DFT results

1. Ca₄Mg₃Au (space group #123): r²SCAN average Bader volume of Ca 17.1 Å3, average Bader volume of Mg 41.6 Å3, average Bader volume of Au 39.1 Å3
2. Na3BaYb2BiSb2 (space group Amm2): r2SCAN+rVV10 L* 69, redness (a*) 0.00, b* -6, chroma in the CIE L*a*b* colour space 6
3. Li3ScCd4 (space group P4/mmm): r²SCAN volume-normalised absorption cross-section of a small spherical particle in water over 400–700 nm 18 μm²/μm³, volume-normalised absorption cross-section of a small spherical particle in water over 700–1350 nm 4.3 μm²/μm³
4. V₂Te₃ (space group #2): r²SCAN V 3d orbital occupancy per atom 3.8, occupied V 3d band center relative to the Fermi level -1.51 eV, Te 5s orbital occupancy per atom 1.8, occupied Te 5s band center relative to the Fermi level -11.19 eV, Te 5p orbital occupancy per atom 4.5, occupied Te 5p band center relative to the Fermi level -2.83 eV
5. K₃Mo₂O₆F₃ (space group #194): r²SCAN mean atoms-in-molecules (AIM) charge on K 0.90 e, mean atoms-in-molecules (AIM) charge on Mo 2.76 e, mean atoms-in-molecules (AIM) charge on O -0.99 e, mean atoms-in-molecules (AIM) charge on F -0.77 e
6. MgNi₂As₂ (space group #12): r²SCAN Ni 3d orbital occupancy per atom 8.9, occupied Ni 3d band center relative to the Fermi level -2.33 eV, As 4s orbital occupancy per atom 1.7, occupied As 4s band center relative to the Fermi level -12.12 eV, As 4p orbital occupancy per atom 3.9, occupied As 4p band center relative to the Fermi level -4.73 eV
7. MgCd₂ZnO₄ (space group #74): HSE theoretical smallest direct band-gap energy Eg,dir 1.92 eV, theoretical Eg^SOC 1.91 eV
8. Y₃Ag₄Si₄ (space group #71): r²SCAN dip position in the reflection spectrum 480 nm, R_min at the reflectivity dip 37 %
9. HfMnCo₂ (space group #225): r²SCAN interband ε2 at 0.5 eV 29, interband ε2 at 0.75 eV 13, interband ε2 at 1 eV 7.3, interband ε2 at 1.25 eV 8.3, interband ε2 at 1.5 eV 13, interband ε2 at 2 eV 21
10. RbTl₂TmCl₆ (space group #148): r2SCAN+rVV10 me* in the ab plane 1.1 mₑ, electron m* (∥ c) 0.73 mₑ
11. Ti2Rh5Pt (space group Pbam): r²SCAN closest Ti–Rh contact distance 2.67 Å, shortest Rh–Rh bond length 2.70 Å, closest Rh–Pt contact distance 2.71 Å
12. Sc₂CoNi (space group #123): r²SCAN (remark: metallic, and in good metals electrons carry most of the heat) K/μ 1.82, longitudinal sound velocity 5.84 km/s, S-wave velocity VS 3.29 km/s, mean acoustic wave velocity 3.66 km/s, Debye characteristic temperature 436 K, minimum lattice thermal conductivity κ_min 1.1 W/m-K
13. VNiPd (space group #44): r²SCAN fractional change in magnetic moment per fractional change in volume 5.54, bulk modulus under hydrostatic loading 202 GPa
14. Cs₃SbF₈ (space group #186): r2SCAN with spin–orbit coupling spin splitting of the valence band 0.00 meV, conduction band spin-splitting energy 0.00 meV
15. Ni₄IrPt₄ (space group #139): r²SCAN unscreened free-electron (Drude) plasma energy 5.36 eV, minimum Drude plasma frequency over polarization directions 5.30 eV, LSPR quality factor −ε′/ε″ (λ = 633 nm) 0.62, absorptance averaged over the solar spectrum in the opaque limit 27 %, daylight transmittance of a 10 nm film 16 %, hyperbolic window width 0.00 eV
16. Rb₂CdSnO₄ (space group #82): r²SCAN volume 19 Å³/atom